Relaxed structures from a DFT study of an adlayer of Me-amd on Al-terminated Ni2Al3(10-11)

They can include metastable forms and reference structures, such as a clean host or a free molecule. Learned potentials proposed many of the starting structures, and made any amorphous part.

A slab (Al96C24H54N12Ni48), relaxed in rev-vdW-DF2 with the first 80 atoms held:
234
Lattice="14.4624 0 0 -5.5086 13.3723 0 0 0 27.5" pbc="T T F"
Al 3.022 0.398 6
Al 11.372 2.069 6
Al 5.26 3.741 6
Al -0.852 5.412 6
Al 7.498 7.084 6
Al 1.386 8.755 6
Al 9.737 10.427 6
Al 3.625 12.099 6
Al 5.679 1.039 6.108
Al 8.526 1.554 6.054
Al -0.432 2.711 6.108
Al 2.414 3.226 6.054
Al 7.918 4.382 6.108
Al 10.764 4.897 6.054
Al 1.806 6.054 6.108
Al 4.652 6.569 6.054
Al 10.156 7.725 6.108
Al -1.46 8.24 6.054
Al 4.044 9.397 6.108
Al 6.891 9.912 6.054
Al -2.068 11.068 6.108
Al 0.779 11.583 6.054
Al 6.283 12.74 6.108
Al -5.333 13.255 6.054
Ni 1.365 1.507 7.418
Ni 9.716 3.178 7.418
Ni 3.604 4.85 7.418
Ni -2.508 6.521 7.418
Ni 5.842 8.193 7.418
Ni -0.27 9.864 7.418
Ni 8.081 11.536 7.418
Ni 1.969 13.207 7.418
Ni 10.133 0.478 7.528
Ni 4.022 2.149 7.528
Ni 12.372 3.821 7.528
Ni 6.26 5.492 7.528
Ni 0.148 7.164 7.528
Ni 8.498 8.835 7.528
Ni 2.386 10.507 7.528
Ni -3.725 12.178 7.528
Al 5.819 0.945 8.839
Al -0.292 2.617 8.839
Al 8.058 4.288 8.839
Al 1.946 5.96 8.839
Al 10.296 7.631 8.839
Al 4.184 9.303 8.839
Al -1.928 10.974 8.839
Al 6.423 12.646 8.839
Al 2.973 0.43 8.892
Al 8.477 1.587 8.946
Al 11.324 2.102 8.892
Al 2.365 3.258 8.946
Al 5.212 3.773 8.892
Al 10.716 4.929 8.946
Al -0.9 5.445 8.892
Al 4.604 6.601 8.946
Al 7.45 7.116 8.892
Al -1.508 8.273 8.946
Al 1.338 8.788 8.892
Al 6.843 9.944 8.946
Al 9.689 10.459 8.892
Al 0.73 11.616 8.946
Al 3.577 12.131 8.892
Al -5.381 13.287 8.946
Ni 10.275 0.383 10.257
Ni 4.163 2.054 10.257
Ni 12.514 3.726 10.257
Ni 6.402 5.397 10.257
Ni 0.29 7.069 10.257
Ni 8.64 8.74 10.257
Ni 2.529 10.412 10.257
Ni -3.583 12.083 10.257
Ni 12.932 1.025 10.366
Ni 6.82 2.696 10.366
Ni 0.708 4.368 10.366
Ni 9.058 6.04 10.366
Ni 2.946 7.711 10.366
Ni -3.166 9.383 10.366
Ni 5.185 11.054 10.366
Ni -0.927 12.726 10.366
Al 4.721 6.537 11.621
Al -5.265 13.224 11.621
Al 2.912 0.456 11.716
Al 8.601 1.501 11.707
Al 11.246 2.135 11.712
Al 2.505 3.16 11.689
Al 5.155 3.832 11.712
Al 10.857 4.849 11.721
Al -0.95 5.502 11.728
Al 1.924 5.979 11.694
Al 7.388 7.142 11.716
Al -1.384 8.187 11.707
Al 1.261 8.821 11.712
Al 6.982 9.847 11.689
Al 9.632 10.518 11.712
Al 0.871 11.536 11.721
Al 3.527 12.188 11.728
Al 6.401 12.665 11.694
Al 5.758 0.977 11.785
Al -0.364 2.659 11.752
Al 8.014 4.311 11.762
Al 10.235 7.663 11.785
Al 4.113 9.345 11.752
Al -1.972 10.998 11.762
Ni 13.149 0.909 13.213
Ni 1.288 1.595 13.218
Ni 0.858 4.242 13.168
Ni 3.164 7.596 13.213
Ni 5.765 8.281 13.218
Ni 5.335 10.928 13.168
Ni 6.989 2.555 13.251
Ni 9.622 3.27 13.298
Ni 3.464 4.908 13.256
Ni 9.22 5.912 13.265
Ni -2.586 6.593 13.309
Ni -2.997 9.242 13.251
Ni -0.363 9.956 13.298
Ni 7.941 11.595 13.256
Ni -0.765 12.598 13.265
Ni 1.891 13.279 13.309
Al 3.086 0.537 14.335
Al 11.454 2.192 14.317
Al 5.131 3.581 14.317
Al -0.907 5.32 14.348
Al 5.055 6.289 14.307
Al 7.563 7.223 14.335
Al 1.469 8.878 14.317
Al 9.608 10.267 14.317
Al 3.57 12.006 14.348
Al -4.931 12.975 14.307
Al 1.622 6.19 14.376
Al 6.099 12.876 14.376
Al 8.754 1.473 14.639
Al 7.833 4.362 14.622
Al -1.231 8.159 14.639
Al -2.153 11.048 14.623
Al 5.736 0.955 14.696
Al -0.358 2.644 14.658
Al 2.476 3.201 14.67
Al 10.896 4.842 14.692
Al 10.213 7.641 14.696
Al 4.119 9.33 14.658
Al 6.952 9.887 14.67
Al 0.911 11.528 14.692
H 12.917 0.975 16.615
N 8.7 1.826 16.595
N 0.074 2.3 16.564
N 2.052 3.517 16.579
N 7.852 4.024 16.579
H 3.546 4.975 16.607
H 2.932 7.661 16.614
N -1.285 8.512 16.594
N 4.551 8.986 16.564
N 6.529 10.203 16.58
N -2.133 10.71 16.579
H 8.023 11.661 16.607
N 5.684 0.653 16.652
H 4.579 2.409 16.749
N 10.914 5.128 16.658
H 6.74 5.785 16.728
N 10.162 7.34 16.652
H 9.057 9.095 16.749
N 0.929 11.814 16.658
H -3.245 12.471 16.729
H 11.369 3.1 16.85
H -0.795 6.489 16.818
H 1.384 9.786 16.85
H 3.681 13.176 16.818
C 1.074 2.883 17.238
C 8.336 2.95 17.227
C -1.649 9.636 17.227
C 5.551 9.569 17.238
C 13.68 1.375 17.301
C 2.896 4.452 17.325
C 10.595 6.253 17.306
C 3.694 8.061 17.301
C 7.373 11.138 17.325
C 0.61 12.939 17.306
C 9.227 0.731 17.411
C 5.098 1.733 17.442
C 11.476 4.027 17.434
C 7.293 5.105 17.394
C -0.758 7.417 17.41
C 9.576 8.42 17.442
C 1.491 10.713 17.434
C -2.692 11.79 17.394
H 12.561 4.163 17.612
H 2.576 10.849 17.611
H -0.21 0.516 17.699
H 10.291 0.885 17.679
H 4.267 7.202 17.699
H 0.306 7.571 17.679
H 2.294 5.214 17.852
H 8.069 5.706 17.901
H 6.771 11.9 17.852
H -1.917 12.392 17.902
H 5.85 2.332 17.985
H 10.328 9.018 17.985
H 13.153 1.853 18.147
H 3.556 3.958 18.061
H 3.168 8.539 18.147
H 8.033 10.644 18.061
H 4.346 1.367 18.165
H 6.579 4.735 18.152
H 8.823 8.054 18.165
H -3.406 11.42 18.152
H 8.652 0.57 18.334
H -1.333 7.256 18.334
H 10.974 3.879 18.4
H 0.989 10.565 18.4
C 1.082 2.795 18.747
C 8.473 3.009 18.74
C 5.559 9.481 18.747
C -1.512 9.695 18.74
C 10.726 6.299 18.819
C 0.74 12.985 18.819
H 1.105 1.739 19.061
H 9.368 2.474 19.076
H 8.537 4.04 19.099
H 5.582 8.425 19.061
H -0.617 9.159 19.076
H -1.448 10.725 19.099
H 6.285 0.641 19.19
H 7.609 2.543 19.241
H 0.164 3.232 19.172
H 1.943 3.299 19.192
H 11.636 5.784 19.15
H 10.762 7.327 19.19
H -2.376 9.228 19.242
H 4.641 9.918 19.172
H 6.42 9.986 19.192
H 1.65 12.47 19.15
H 9.875 5.802 19.313
H -0.111 12.488 19.313

A slab (Al96C24H54N12Ni48), relaxed in rev-vdW-DF2 with the first 80 atoms held:
234
Lattice="14.4624 0 0 -5.5086 13.3723 0 0 0 27.5" pbc="T T F"
Al 3.022 0.398 6
Al 11.372 2.069 6
Al 5.26 3.741 6
Al -0.852 5.412 6
Al 7.498 7.084 6
Al 1.386 8.755 6
Al 9.737 10.427 6
Al 3.625 12.099 6
Al 5.679 1.039 6.108
Al 8.526 1.554 6.054
Al -0.432 2.711 6.108
Al 2.414 3.226 6.054
Al 7.918 4.382 6.108
Al 10.764 4.897 6.054
Al 1.806 6.054 6.108
Al 4.652 6.569 6.054
Al 10.156 7.725 6.108
Al -1.46 8.24 6.054
Al 4.044 9.397 6.108
Al 6.891 9.912 6.054
Al -2.068 11.068 6.108
Al 0.779 11.583 6.054
Al 6.283 12.74 6.108
Al -5.333 13.255 6.054
Ni 1.365 1.507 7.418
Ni 9.716 3.178 7.418
Ni 3.604 4.85 7.418
Ni -2.508 6.521 7.418
Ni 5.842 8.193 7.418
Ni -0.27 9.864 7.418
Ni 8.081 11.536 7.418
Ni 1.969 13.207 7.418
Ni 10.133 0.478 7.528
Ni 4.022 2.149 7.528
Ni 12.372 3.821 7.528
Ni 6.26 5.492 7.528
Ni 0.148 7.164 7.528
Ni 8.498 8.835 7.528
Ni 2.386 10.507 7.528
Ni -3.725 12.178 7.528
Al 5.819 0.945 8.839
Al -0.292 2.617 8.839
Al 8.058 4.288 8.839
Al 1.946 5.96 8.839
Al 10.296 7.631 8.839
Al 4.184 9.303 8.839
Al -1.928 10.974 8.839
Al 6.423 12.646 8.839
Al 2.973 0.43 8.892
Al 8.477 1.587 8.946
Al 11.324 2.102 8.892
Al 2.365 3.258 8.946
Al 5.212 3.773 8.892
Al 10.716 4.929 8.946
Al -0.9 5.445 8.892
Al 4.604 6.601 8.946
Al 7.45 7.116 8.892
Al -1.508 8.273 8.946
Al 1.338 8.788 8.892
Al 6.843 9.944 8.946
Al 9.689 10.459 8.892
Al 0.73 11.616 8.946
Al 3.577 12.131 8.892
Al -5.381 13.287 8.946
Ni 10.275 0.383 10.257
Ni 4.163 2.054 10.257
Ni 12.514 3.726 10.257
Ni 6.402 5.397 10.257
Ni 0.29 7.069 10.257
Ni 8.64 8.74 10.257
Ni 2.529 10.412 10.257
Ni -3.583 12.083 10.257
Ni 12.932 1.025 10.366
Ni 6.82 2.696 10.366
Ni 0.708 4.368 10.366
Ni 9.058 6.04 10.366
Ni 2.946 7.711 10.366
Ni -3.166 9.383 10.366
Ni 5.185 11.054 10.366
Ni -0.927 12.726 10.366
Al 2.489 3.19 11.625
Al 6.949 9.87 11.632
Al 2.912 0.49 11.7
Al 5.779 0.956 11.721
Al 8.627 1.503 11.707
Al 11.275 2.157 11.727
Al -0.326 2.637 11.71
Al 5.158 3.812 11.703
Al 8.025 4.321 11.727
Al 10.847 4.838 11.693
Al -0.964 5.489 11.714
Al 1.891 5.998 11.748
Al 4.731 6.515 11.69
Al 7.391 7.155 11.719
Al -1.38 8.216 11.653
Al 9.622 10.486 11.723
Al 0.856 11.51 11.705
Al 3.494 12.181 11.692
Al -5.25 13.189 11.689
Al 10.256 7.675 11.753
Al 1.297 8.806 11.799
Al 4.138 9.34 11.758
Al -1.985 11.009 11.8
Al 6.351 12.677 11.754
Ni 6.97 2.579 13.142
Ni 13.067 0.894 13.18
Ni 0.914 4.235 13.197
Ni 3.524 4.912 13.188
Ni 9.247 5.941 13.199
Ni -2.624 6.568 13.248
Ni 8.007 11.628 13.241
Ni -0.747 12.601 13.248
Ni 1.228 1.545 13.266
Ni 9.617 3.261 13.31
Ni 3.1 7.602 13.256
Ni 5.724 8.227 13.275
Ni -2.975 9.258 13.29
Ni -0.291 9.918 13.305
Ni 5.4 10.928 13.266
Ni 1.851 13.298 13.268
Al 2.891 0.215 14.293
Al 11.287 2.005 14.345
Al 2.775 2.956 14.34
Al 5.292 3.799 14.324
Al -0.825 5.415 14.338
Al 7.438 7.009 14.343
Al 7.296 9.668 14.321
Al 9.849 10.584 14.34
Al 3.627 12.155 14.288
Al -0.571 2.775 14.423
Al -1.163 8.026 14.372
Al 7.856 4.414 14.468
Al 5.629 1.09 14.55
Al 1.87 5.973 14.618
Al 4.743 6.444 14.635
Al 10.109 7.728 14.634
Al 1.441 8.766 14.6
Al 4.052 9.438 14.582
Al 6.317 12.71 14.634
Al 8.58 1.492 14.664
Al 10.939 4.825 14.661
Al -1.916 10.988 14.701
Al 0.966 11.506 14.655
Al -5.28 13.202 14.681
N 5.841 1.323 16.499
N 2.242 5.491 16.518
N 4.014 9.228 16.518
N 14.332 0.061 16.608
N 8.103 1.908 16.554
N 11.034 5.239 16.622
N 4.519 6.049 16.584
N 10.018 7.364 16.598
N 1.747 8.681 16.581
H 5.931 10.053 16.642
N -1.613 10.957 16.642
N 0.623 11.635 16.618
N 6.563 12.837 16.591
H 0.19 5.168 16.736
H 8.707 8.991 16.709
H 2.468 12.601 16.728
H 4.043 0.302 16.752
H 10.123 2.33 16.808
H 12.127 3.461 16.813
H -3.636 10.484 16.805
H 4.662 12.002 16.814
H 1.928 0.227 16.852
H 6.503 6.648 16.86
H -0.321 8.63 16.86
C 6.9 1.83 17.139
C 3.432 5.489 17.137
H 1.16 3.763 17.194
C 1.127 4.871 17.23
C 2.931 8.804 17.19
C 7.64 13.32 17.225
C 4.626 1.079 17.27
H 3.981 1.976 17.333
C 9.179 2.493 17.346
C 10.559 6.323 17.253
C 5.257 9.433 17.254
C -0.476 11.271 17.284
C 1.017 0.461 17.419
C 11.804 4.301 17.444
H 6.199 5.015 17.426
C 5.754 6.026 17.37
C 9.192 8.283 17.395
C 0.592 8.353 17.409
C 1.785 12.058 17.396
C 5.348 12.644 17.384
H 9.064 3.586 17.465
H 5.787 8.493 17.465
C -2.748 10.533 17.452
H 10.323 0.214 17.582
H 1.034 1.549 17.63
H 0.523 7.275 17.626
H -1.74 4.766 17.847
H 2.341 11.199 17.813
H 8.392 7.746 17.937
H -2.597 9.523 17.882
H 9.769 8.872 18.126
H 5.101 9.967 18.206
H 1.521 12.743 18.218
H 4.838 0.712 18.287
H 9.272 2.034 18.347
H 11.228 3.902 18.297
H 1.065 5.183 18.288
H -2.981 11.234 18.273
H 5.556 12.144 18.344
H 5.615 6.418 18.393
H 0.59 8.9 18.364
H -4.442 13.288 18.377
H 2.984 3.84 18.453
C 3.539 4.788 18.476
C 6.75 2.351 18.554
C 13.017 0.422 18.657
H 7.298 3.295 18.672
H 4.574 4.568 18.745
C 3.061 8.466 18.662
H 5.703 2.533 18.813
C 10.655 6.354 18.766
C -0.473 11.218 18.801
H 11.998 0.771 18.863
H 13.706 1.25 18.86
H 4.065 8.094 18.893
H 2.336 7.699 18.954
H 11.699 6.199 19.078
H 10.066 5.538 19.216
H 10.312 7.297 19.195
H -1.028 10.345 19.164
H 0.539 11.171 19.212
H -0.969 12.109 19.222
H 7.166 1.642 19.291
H 3.103 5.398 19.286
H 2.882 9.351 19.299
H 7.735 12.988 19.376

A slab (Al96C24H54N12Ni48), relaxed in rev-vdW-DF2 with the first 80 atoms held:
234
Lattice="14.4624 0 0 -5.5086 13.3723 0 0 0 27.5" pbc="T T F"
Al 3.022 0.398 6
Al 11.372 2.069 6
Al 5.26 3.741 6
Al -0.852 5.412 6
Al 7.498 7.084 6
Al 1.386 8.755 6
Al 9.737 10.427 6
Al 3.625 12.099 6
Al 5.679 1.039 6.108
Al 8.526 1.554 6.054
Al -0.432 2.711 6.108
Al 2.414 3.226 6.054
Al 7.918 4.382 6.108
Al 10.764 4.897 6.054
Al 1.806 6.054 6.108
Al 4.652 6.569 6.054
Al 10.156 7.725 6.108
Al -1.46 8.24 6.054
Al 4.044 9.397 6.108
Al 6.891 9.912 6.054
Al -2.068 11.068 6.108
Al 0.779 11.583 6.054
Al 6.283 12.74 6.108
Al -5.333 13.255 6.054
Ni 1.365 1.507 7.418
Ni 9.716 3.178 7.418
Ni 3.604 4.85 7.418
Ni -2.508 6.521 7.418
Ni 5.842 8.193 7.418
Ni -0.27 9.864 7.418
Ni 8.081 11.536 7.418
Ni 1.969 13.207 7.418
Ni 10.133 0.478 7.528
Ni 4.022 2.149 7.528
Ni 12.372 3.821 7.528
Ni 6.26 5.492 7.528
Ni 0.148 7.164 7.528
Ni 8.498 8.835 7.528
Ni 2.386 10.507 7.528
Ni -3.725 12.178 7.528
Al 5.819 0.945 8.839
Al -0.292 2.617 8.839
Al 8.058 4.288 8.839
Al 1.946 5.96 8.839
Al 10.296 7.631 8.839
Al 4.184 9.303 8.839
Al -1.928 10.974 8.839
Al 6.423 12.646 8.839
Al 2.973 0.43 8.892
Al 8.477 1.587 8.946
Al 11.324 2.102 8.892
Al 2.365 3.258 8.946
Al 5.212 3.773 8.892
Al 10.716 4.929 8.946
Al -0.9 5.445 8.892
Al 4.604 6.601 8.946
Al 7.45 7.116 8.892
Al -1.508 8.273 8.946
Al 1.338 8.788 8.892
Al 6.843 9.944 8.946
Al 9.689 10.459 8.892
Al 0.73 11.616 8.946
Al 3.577 12.131 8.892
Al -5.381 13.287 8.946
Ni 10.275 0.383 10.257
Ni 4.163 2.054 10.257
Ni 12.514 3.726 10.257
Ni 6.402 5.397 10.257
Ni 0.29 7.069 10.257
Ni 8.64 8.74 10.257
Ni 2.529 10.412 10.257
Ni -3.583 12.083 10.257
Ni 12.932 1.025 10.366
Ni 6.82 2.696 10.366
Ni 0.708 4.368 10.366
Ni 9.058 6.04 10.366
Ni 2.946 7.711 10.366
Ni -3.166 9.383 10.366
Ni 5.185 11.054 10.366
Ni -0.927 12.726 10.366
Al 2.489 3.191 11.623
Al 6.949 9.872 11.634
Al 2.912 0.491 11.698
Al 5.779 0.956 11.721
Al 8.627 1.503 11.707
Al 11.276 2.155 11.732
Al -0.324 2.636 11.707
Al 5.159 3.812 11.703
Al 8.025 4.32 11.727
Al 10.846 4.836 11.694
Al -0.965 5.489 11.711
Al 1.891 5.998 11.748
Al 4.732 6.516 11.69
Al 7.391 7.155 11.72
Al 10.257 7.673 11.75
Al -1.38 8.216 11.654
Al 9.621 10.486 11.723
Al 0.856 11.509 11.703
Al 3.494 12.181 11.692
Al -5.249 13.189 11.69
Al 1.298 8.806 11.798
Al 4.14 9.341 11.759
Al -1.986 11.011 11.802
Al 6.349 12.677 11.759
Ni 6.969 2.578 13.141
Ni 13.065 0.898 13.175
Ni 0.915 4.235 13.196
Ni 3.527 4.912 13.186
Ni 9.247 5.941 13.2
Ni -2.625 6.567 13.246
Ni 8.009 11.633 13.249
Ni -0.744 12.599 13.248
Ni 1.231 1.546 13.26
Ni 9.618 3.259 13.309
Ni 3.1 7.601 13.254
Ni 5.724 8.229 13.277
Ni -2.976 9.26 13.292
Ni -0.29 9.917 13.303
Ni 5.406 10.928 13.275
Ni 1.854 13.297 13.267
Al 2.889 0.205 14.289
Al 2.782 2.952 14.331
Al 5.295 3.8 14.325
Al -0.822 5.419 14.334
Al 7.437 7.009 14.344
Al 7.307 9.665 14.323
Al 9.861 10.604 14.337
Al 3.637 12.163 14.287
Al 11.29 2.009 14.354
Al -0.57 2.777 14.417
Al -1.17 8.028 14.373
Al 7.858 4.412 14.467
Al 5.629 1.087 14.55
Al 1.873 5.968 14.618
Al 4.744 6.444 14.636
Al 10.102 7.735 14.623
Al 1.434 8.756 14.597
Al 4.042 9.442 14.58
Al 6.328 12.714 14.65
Al 8.579 1.493 14.663
Al 10.936 4.828 14.667
Al -1.904 10.985 14.707
Al 0.977 11.501 14.65
Al -5.28 13.219 14.683
N 5.838 1.311 16.5
N 2.244 5.481 16.517
N 3.999 9.217 16.515
N 14.333 0.144 16.601
N 8.102 1.896 16.554
N 10.997 5.247 16.624
N 4.521 6.04 16.585
N 9.983 7.373 16.587
N 1.734 8.666 16.577
H 5.912 10.048 16.645
N -1.599 10.959 16.647
N 0.641 11.627 16.615
N 6.592 12.817 16.614
H 4.026 0.305 16.749
H 1.797 0.937 16.685
H 0.192 5.147 16.734
H 8.97 9.201 16.737
H 2.479 12.604 16.725
H 10.127 2.307 16.81
H 12.374 3.68 16.787
H -3.631 10.54 16.824
H 4.654 12.055 16.778
H 6.51 6.625 16.857
H -0.335 8.619 16.86
C 6.9 1.814 17.14
C 3.435 5.477 17.135
H 1.17 3.747 17.186
C 1.13 4.853 17.226
C 10.443 6.299 17.247
C 2.918 8.786 17.186
C 5.244 9.412 17.248
C 7.669 13.304 17.247
C 4.624 1.067 17.272
C -0.455 11.263 17.285
C 0.985 0.678 17.379
H 3.992 1.972 17.355
C 9.183 2.467 17.351
H 6.195 4.997 17.43
C 5.757 6.01 17.371
C 0.579 8.329 17.402
C 9.221 8.345 17.378
H 5.779 8.47 17.435
C 1.804 12.048 17.391
C 5.372 12.61 17.397
H 9.072 3.559 17.484
C 11.831 4.366 17.453
C -2.737 10.557 17.463
H 0.505 7.247 17.599
H 10.397 0.185 17.686
H 8.262 7.924 17.735
H 2.369 11.188 17.795
H 0.72 1.597 17.93
H -2.611 9.54 17.883
H -1.88 4.94 18.026
H -4.127 13.314 18.105
H 11.254 3.752 18.166
H 5.091 9.923 18.212
H 1.54 12.722 18.222
H 4.838 0.684 18.282
H 9.275 1.994 18.346
H 1.067 5.161 18.284
H 9.778 8.715 18.253
H -2.944 11.256 18.293
H 5.554 12.012 18.304
H 2.993 3.819 18.442
H 5.621 6.407 18.393
H 0.58 8.859 18.366
C 3.541 4.771 18.472
C 6.752 2.329 18.558
C 13.103 0.328 18.706
H 7.301 3.272 18.68
H 4.577 4.556 18.745
C 3.05 8.438 18.654
H 13.224 1.422 18.792
H 5.706 2.508 18.821
C 10.309 6.284 18.758
C -0.439 11.197 18.801
H 2.325 7.668 18.942
H 4.054 8.062 18.881
H 9.277 6.529 19.047
H 12.156 0.061 19.178
H 10.56 5.313 19.191
H 10.959 7.044 19.223
H -1.018 10.34 19.163
H 0.577 11.111 19.198
H -0.896 12.101 19.238
H 7.17 1.617 19.29
H 3.098 5.373 19.282
H 2.873 9.317 19.299
H 8.411 13.243 19.283

A slab (Al96C28H63N14Ni48), relaxed in rev-vdW-DF2 with the first 80 atoms held:
249
Lattice="14.4624 0 0 -5.5086 13.3723 0 0 0 27.5" pbc="T T F"
Al 3.022 0.398 6
Al 11.372 2.069 6
Al 5.26 3.741 6
Al -0.852 5.412 6
Al 7.498 7.084 6
Al 1.386 8.755 6
Al 9.737 10.427 6
Al 3.625 12.099 6
Al 5.679 1.039 6.108
Al 8.526 1.554 6.054
Al -0.432 2.711 6.108
Al 2.414 3.226 6.054
Al 7.918 4.382 6.108
Al 10.764 4.897 6.054
Al 1.806 6.054 6.108
Al 4.652 6.569 6.054
Al 10.156 7.725 6.108
Al -1.46 8.24 6.054
Al 4.044 9.397 6.108
Al 6.891 9.912 6.054
Al -2.068 11.068 6.108
Al 0.779 11.583 6.054
Al 6.283 12.74 6.108
Al -5.333 13.255 6.054
Ni 1.365 1.507 7.418
Ni 9.716 3.178 7.418
Ni 3.604 4.85 7.418
Ni -2.508 6.521 7.418
Ni 5.842 8.193 7.418
Ni -0.27 9.864 7.418
Ni 8.081 11.536 7.418
Ni 1.969 13.207 7.418
Ni 10.133 0.478 7.528
Ni 4.022 2.149 7.528
Ni 12.372 3.821 7.528
Ni 6.26 5.492 7.528
Ni 0.148 7.164 7.528
Ni 8.498 8.835 7.528
Ni 2.386 10.507 7.528
Ni -3.725 12.178 7.528
Al 5.819 0.945 8.839
Al -0.292 2.617 8.839
Al 8.058 4.288 8.839
Al 1.946 5.96 8.839
Al 10.296 7.631 8.839
Al 4.184 9.303 8.839
Al -1.928 10.974 8.839
Al 6.423 12.646 8.839
Al 2.973 0.43 8.892
Al 8.477 1.587 8.946
Al 11.324 2.102 8.892
Al 2.365 3.258 8.946
Al 5.212 3.773 8.892
Al 10.716 4.929 8.946
Al -0.9 5.445 8.892
Al 4.604 6.601 8.946
Al 7.45 7.116 8.892
Al -1.508 8.273 8.946
Al 1.338 8.788 8.892
Al 6.843 9.944 8.946
Al 9.689 10.459 8.892
Al 0.73 11.616 8.946
Al 3.577 12.131 8.892
Al -5.381 13.287 8.946
Ni 10.275 0.383 10.257
Ni 4.163 2.054 10.257
Ni 12.514 3.726 10.257
Ni 6.402 5.397 10.257
Ni 0.29 7.069 10.257
Ni 8.64 8.74 10.257
Ni 2.529 10.412 10.257
Ni -3.583 12.083 10.257
Ni 12.932 1.025 10.366
Ni 6.82 2.696 10.366
Ni 0.708 4.368 10.366
Ni 9.058 6.04 10.366
Ni 2.946 7.711 10.366
Ni -3.166 9.383 10.366
Ni 5.185 11.054 10.366
Ni -0.927 12.726 10.366
Al -5.259 13.235 11.603
Al 2.902 0.474 11.682
Al 8.601 1.503 11.687
Al 11.255 2.124 11.707
Al 2.505 3.199 11.7
Al 5.15 3.816 11.724
Al 10.847 4.838 11.71
Al -0.976 5.494 11.716
Al 4.723 6.503 11.729
Al 7.381 7.154 11.708
Al -1.38 8.185 11.726
Al 1.262 8.841 11.716
Al 6.97 9.83 11.684
Al 9.625 10.531 11.685
Al -1.961 11.001 11.722
Al 0.867 11.536 11.716
Al 3.517 12.189 11.688
Al 6.411 12.661 11.663
Al 5.751 0.989 11.791
Al -0.351 2.681 11.756
Al 7.995 4.311 11.785
Al 1.883 6.012 11.792
Al 10.223 7.656 11.77
Al 4.12 9.319 11.751
Ni 5.342 10.933 13.118
Ni 13.162 0.912 13.179
Ni 1.294 1.609 13.194
Ni -3.046 9.281 13.175
Ni 7.942 11.607 13.207
Ni -0.746 12.609 13.248
Ni 7.025 2.522 13.279
Ni 9.661 3.238 13.263
Ni 0.882 4.282 13.266
Ni 3.502 4.913 13.322
Ni 9.224 5.871 13.256
Ni -2.631 6.634 13.313
Ni 3.114 7.605 13.278
Ni 5.725 8.232 13.293
Ni -0.416 9.969 13.297
Ni 1.877 13.262 13.281
Al 3.142 0.596 14.268
Al 11.491 2.21 14.304
Al 5.253 3.704 14.331
Al -0.8 5.568 14.316
Al 7.371 6.907 14.301
Al 1.313 8.742 14.321
Al 9.592 10.268 14.267
Al 3.548 12.001 14.272
Al 6.091 12.879 14.321
Al -4.904 12.979 14.263
Al -2.257 11.173 14.504
Al 8.86 1.367 14.571
Al -0.372 2.68 14.621
Al 4.104 9.422 14.607
Al 7.004 9.823 14.581
Al 5.78 0.954 14.725
Al 2.51 3.148 14.666
Al 7.994 4.212 14.692
Al 10.983 4.846 14.68
Al 1.857 6.072 14.7
Al 4.738 6.458 14.735
Al 10.05 7.641 14.669
Al -1.455 8.306 14.709
Al 0.908 11.456 14.685
H 12.663 1.059 16.497
N 9 1.577 16.542
N -0.046 2.2 16.52
N 4.503 9.819 16.517
N 6.758 10.391 16.463
N -2.478 11.027 16.462
N 2.126 3.041 16.608
N 8.194 3.766 16.617
N 11.035 5.213 16.643
N 9.803 7.187 16.616
N -1.963 8.749 16.602
H 8.795 10.838 16.617
N 0.661 11.638 16.65
H -2.447 13.116 16.62
N 6.004 0.598 16.675
H 12.559 3.811 16.718
N 2.134 6.069 16.67
N 4.382 6.713 16.694
H 8.284 8.601 16.685
H 3.858 12.901 16.689
H 4.051 3.808 16.848
H 0.212 5.274 16.836
H 6.364 7.324 16.835
H 2.579 9.102 16.833
H 0.357 9.582 16.773
H 5.78 2.651 16.926
H -1.238 6.838 16.93
H 6.415 4.747 17.076
C 5.578 10.367 17.09
C 13.416 1.406 17.223
C 1.067 2.492 17.207
C 8.745 2.701 17.215
C -2.405 9.888 17.158
C 7.864 11.022 17.173
H 7.744 12.115 17.228
C -2.801 12.245 17.198
C 9.477 0.433 17.308
H 7.853 5.726 17.331
C 10.376 6.181 17.287
C 3.226 6.484 17.329
C 3.314 9.742 17.341
H -3.89 12.386 17.344
C 0.601 12.799 17.311
C 11.901 4.337 17.421
C 7.457 4.709 17.442
C 8.961 8.094 17.382
C 5.951 1.761 17.541
C 3.253 3.369 17.463
C 0.997 5.678 17.492
C 5.513 7.157 17.507
C -1.509 7.72 17.52
C 0.438 10.441 17.451
H 2.862 10.737 17.454
H 10.55 0.504 17.569
H 13.862 0.517 17.698
H 9.544 8.869 17.901
H 12.884 1.972 18.009
H 3.642 2.475 17.959
H 11.346 3.577 17.992
H 5.322 8.106 18.026
H -0.487 10.524 18.024
H 6.881 1.906 18.096
H -1.913 4.893 18.123
H 0.578 6.521 18.056
H 8.338 7.581 18.134
H -0.61 8.055 18.074
H 8.901 0.278 18.237
H 2.997 4.098 18.247
H 1.251 4.894 18.225
H 1.233 10.226 18.179
H 7.991 10.627 18.197
H -2.305 12.284 18.183
H 5.147 1.682 18.288
H 5.804 6.408 18.263
H -2.249 7.407 18.265
H 3.508 9.317 18.342
H 7.423 4.442 18.51
C 5.474 10.98 18.474
H 6.084 11.889 18.544
C -2.808 9.923 18.624
C 1.111 2.147 18.682
C 9.1 2.748 18.696
H 4.445 11.245 18.735
H 1.33 1.072 18.814
C 10.244 6.154 18.802
C 3.111 6.696 18.828
H -3.704 10.544 18.759
C 0.639 12.795 18.829
H 10.034 2.2 18.875
H 9.237 3.772 19.045
H -3.016 8.928 19.022
H 9.222 5.859 19.086
H 2.225 7.308 19.056
H 6.789 0.226 19.212
H 0.142 2.338 19.161
H 1.876 2.705 19.228
H 10.4 7.147 19.245
H 5.847 10.279 19.242
H 1.012 11.849 19.232
H 8.336 2.277 19.337
H 10.939 5.454 19.272
H 3.986 7.189 19.257
H -2.017 10.361 19.257
H -0.367 12.966 19.252
H 2.976 5.74 19.359
